* SiC in F-43m, C vacancy at the C-core 90° Shockley partial, Burgers vector 1/6⟨112⟩, line along ⟨110⟩, glide plane (111), core structure: glide set, with the double-period reconstruction, one defect per 12.3 Å of line: r²SCAN (remark: not checked against measurements) transition level above the bulk valence band (+2/+1, in the bulk) 1.31 eV, transition level above the bulk valence band (+1/0, in the bulk) 1.53 eV
* monoclinic ZrO2, Al_{Zr}–N_{O} center, charge -1, spin 1/2, on the O site with 3 Zr at a mean 2.09 Å, about C1 symmetry, nucleus: Zr with 6 O at 2.04 to 2.29 Å and 1 N at 2.20 Å, 2.2 Å from the atom with the most spin: PBEsol on HSE06 geometries (remark: this charge is never the stable one; the isotropic part is numerically unsure by about 3 MHz; the isotropic part lacks core polarization) isotropic ⁹¹Zr hyperfine coupling a 14.5 MHz
* NH3-facilitated reaction of water with SiH(SiH3)(OH)-SiH3 (a silicon cluster model) that breaks the Si–Si bond in aqueous solution, microsolvated by 3 extra waters, 1 mol/L etchant, associative route: PBE0-D3(BJ)/SMD//B3LYP-D4 (remark: this method missed its lab check; the change with temperature is unreliable) log10 of the Eyring rate per bond in s⁻¹ (80 °C, 1 mol/L of etchant) 3.4
* tetragonal (P42/nmc) HfO2 with Pr on 18.8% of the cation sites and compensating vacancies on 4.69% of the O sites, stress-free, one quasi-random Hf26Pr6O61 cell: HSE06 (remark: not checked against measurements; the tetragonal cell is distorted, and is tetragonal only on average; nearer to cubic than to tetragonal) mean optical permittivity 4.33
* HfZrO4 in Pc, La on Hf's site next to a vacancy of O, polar orthorhombic phase, Hf and Zr in alternate (001) planes, charge 0, spin 1/2, on the O site with 2 Hf and 1 Zr at a mean 2.11 Å, about C1 symmetry, nucleus: Zr with 6 O at 2.04 to 2.23 Å, with the most spin: PBEsol on HSE06 geometries (remark: the isotropic part is numerically unsure by about 3 MHz; the isotropic part lacks core polarization) isotropic ⁹¹Zr hyperfine coupling a -92.2 MHz
* CH3O adsorbed on Ru(0001) precovered with 2.0 CH2CHCHCH2 per nm², 1.02 nm² cell: rev-vdW-DF2 (remark: this method missed its lab check on clean surfaces) formation energy (against CH4(g), H2O(g) and H2(g)) 0.56 eV, change in adsorption energy from the clean surface (positive if weaker) 0.22 eV
* pristine Mo(110) after an uptake of 10.7 H atoms nm⁻², recoil ejection of MoH from the surface, MoH kicked as a unit along the outward surface normal, shared ligands included, 10 Mo-Mo, 2 Mo-H and 2 H-Mo surface bonds, Mo 1.06 Å below the topmost atom, 0.84 nm² supercell, T = 0 K, one 8.915 eV recoil trajectory, fragment taken as the kicked atoms with whatever ligands clung to them, less any lost: r2SCAN molecular dynamics rise of the departing fragment (at 13.89 fs) 0.57 Å, rise of the departing fragment (at 27.09 fs) 1.05 Å, rise of the departing fragment (at 40.98 fs) 1.51 Å, rise of the departing fragment (at 57.6 fs) 2.00 Å, rise of the departing fragment (at 77.4 fs) 2.51 Å, rise of the departing fragment (at 101.6 fs) 3.00 Å
* gas-phase dissociation NbF4(NEtMe) → NbF4 + NEtMe: r2SCAN-D4//ωB97X-D3(BJ) (remark: not checked against measurements) bond dissociation energy at 0 K 3.07 eV
* uncovered (111) face of iridium, band of the bend of IrH bonded to 9 Ir (the lower in wavenumber of 2 such; one mode per cell) at the reacting site after the step Pt(MeCp)Me3 → C9H15Pt* + H* (Pt(MeCp)Me3 dissociates at a C-H bond of the ring's methyl), cell area 1.0 nm²: r2SCAN+rVV10 (remark: not checked against measurements; the product may have lower forms) infrared intensity (per cell, field normal to the surface) 0.0 km/mol
* *CH3OH → *CH3O + *H on Rh(111) predosed with fluorine to 11.9 atoms nm⁻², surface cell area 1.01 nm²: RPBE//rev-vdW-DF2 activation barrier from the adsorbed reactant 2.16 eV, reverse activation barrier from the separately adsorbed products 0.52 eV, energy of the transition state relative to the gas-phase reactant 1.71 eV, energy of the transition state less that on the clean surface, both relative to the gas 0.80 eV
* anatase TiO2, point defect Zn_{Ti}, total magnetic moment 1 μB for q = +1 and 0 μB for q = 0: HISS + one-dimensional multiphonon theory with HSE06 coupling (remark: the same atoms are lower as another defect; other routes probably dominate; such values missed their lab check badly, and real capture can be far faster) direct multiphonon capture cross-section at 300 K (electron capture at charge +1) 1.7e-22 cm²
* unsupported 6-cation-layer Hf0.5Zr0.5O2 (-111) slab cleaved from the monoclinic P21/c phase, alternating Hf/Zr cation planes, unpassivated, 2 Nd_Hf + 1 V_O per 44 Å² surface cell, dopants in the subsurface (second) cation layer: one-shot HSE06 on r2SCAN+rVV10 orbitals and geometries (remark: not checked against measurements; includes a move of the O vacancy to the surface) solution energy (taking up hexagonal Nd2O3 and giving off monoclinic HfO2) 0.327 eV per Nd
* α-quartz GeO2, Al_{Ge}–Al_{Ge} center, charge -1, spin 1/2, about C1 symmetry, nucleus: O with 1 Ge at 1.70 Å and 1 Al at 1.72 Å, 2.88 Å from the atom with the most spin: HSE06 principal ¹⁷O hyperfine value (smallest in size) 4.59 MHz, principal ¹⁷O hyperfine value (middle in size) 4.73 MHz, principal ¹⁷O hyperfine value (largest in size) -10.7 MHz, core-polarization part of the isotropic ¹⁷O hyperfine coupling 4.18 MHz
* Si, Pt_{Si}–Li_{i} center, charge +1, C3v symmetry, atom: the defect's Li, with 9 Si and 1 Pt as neighbours: RPBE at r2SCAN's lattice (remark: the ground state's spin is unsure) single-atom (Einstein) wavenumber (stiffest axis, with all other atoms held, 64-site cell, one k-point) 427 cm-1
* rhombohedral YOF, point defect Br_{F}: DD-RSH-CAM (remark: a charge may not be stable) emission width at 300 K (electron capture at charge +1) 0.79 eV
* α-quartz SiO2(0001) with 9.7 geminal silanols per nm², etch step (*O)2SiF2 + HF(g) + MeOH(g) → (*O)SiF3 + *OH + CH3OH(g) (HF breaking the Si-O back bond, with MeOH as the proton's relay), 1.44 nm² cell: r2SCAN+rVV10 theoretical gap of the thin slab with its surface states (before the step) 6.22 eV, theoretical gap of the thin slab with its surface states (after the step, with any gaseous product gone) 6.25 eV
* amorphous In2O3 (a-In2O3), In atom (bonded to 6 O at 2.05 to 2.38 Å), quenched structure 6, no defects: r²SCAN (remark: such values missed their lab check, which had only other elements; a learned potential made the glass) quadrupole coupling C_Q of ¹¹⁵In -252 MHz, field-gradient asymmetry η 0.89
* interstitial H near the interface of Si2N2O on Si(001), 0.5 Å into the Si from interface 1, bonded to 1 Si at charge +1, bonded to 1 Si at charge -1: HSE06 (remark: one site in one model; includes a wider rearrangement of the stack; not converged with the cell's size; this method missed its lab check; includes rebonding) mass-weighted displacement ΔQ between the charge states (+1/-1) 12.0 amu^½ Å
* GaN, As_{N}–B_{Ga} center, charge +1, Cs symmetry, local vibrational mode: the 3rd highest of 7, mostly of atoms other than the defect's B, in a phonon gap: r²SCAN share of the mode's kinetic energy (on an N 1.57 Å from the defect's B) 0.55, share of the mode's kinetic energy (on an N 1.58 Å from the defect's B, the higher in share of 2 such) 0.17, share of the mode's kinetic energy (on an N 1.58 Å from the defect's B, the lower in share of 2 such) 0.11
* Pd2Si in P-62m, Fe2P structure, under uniaxial tensile stress along [10-10]: r²SCAN strain energy (at 1% tensile strain) 0.5 meV/atom, strain energy (at 2.5% tensile strain) 2.9 meV/atom
* Sc-terminated ScSi(010) with one Si atom 0.4 Å below the surface replaced by Pd, lattice constants c < a < b: rev-vdW-DF2 height of Pd above the clean surface's top atoms -0.35 Å, displacement of Pd from the lattice site 0.04 Å, distance from Pd to the nearest Si 2.49 Å, distance from Pd to the nearest Sc 2.71 Å, Bader charge of Pd -1.73 e, largest displacement of a host atom 0.06 Å
* O adsorbed on clean cubic TaN(100), coverage 15.6 nm⁻², removal of one surface atom as NO(g), 0.77 nm² surface cell: RPBE//r2SCAN+rVV10 (remark: not checked against measurements; a rebuilt layer, which a real surface needn't reach; an upper bound; r2SCAN+rVV10's magnetism here may be an artefact; the slab may be too thin; the starting surface has a lower form) removal energy (at the easiest site found, with any ligands taken from the surface) 5.68 eV
* short-circuited metal-insulator-metal stack (metal: Pt(111), insulator: wurtzite Al0.67Sc0.33N(0001)), 8 cation planes thick, ordered alloy with zigzag chains of the rarer cation, fcc Pt strained to fit the film, abrupt single-domain model, polarized from bottom to top, with one added N atom in the layer of cation plane 5 from the bottom, one per 55 Å², neutral cell, planes counted from the interface that the polarization points away from: r2SCAN+rVV10 (remark: not checked against measurements) density of states at the Fermi level in cation plane 7 0.011 per eV per cation, density of states at the Fermi level in cation plane 8 0.017 per eV per cation
* suspended 6-cation-layer-thick TiO2 membrane cut parallel to the (101) plane of anatase (I41/amd), 2×1 cell, bare, La–F codoped (1 La for Ti, 1 F for O) per 39 Å² cell, dopants in the outermost cation layer: r2SCAN on r2SCAN+rVV10 geometries (remark: not checked against measurements) solution energy (taking up hexagonal La2O3 and HF and giving off rutile TiO2 and H2O) -0.812 eV per La, change on doping in the vacuum-level step (face near the dopants minus far face) -2.03 eV